Computed values

We ran HSE06-D3(BJ) on r2SCAN+rVV10 geometries on one HCl molecule on free-standing monolayer h-BN, 13-atom hole (three rings about one B), 9 rim atoms each with one H (physisorbed) and found that its calculated gap between the highest occupied and lowest unoccupied states at Γ for a sheet supercell of 92 atoms is 5.19 eV.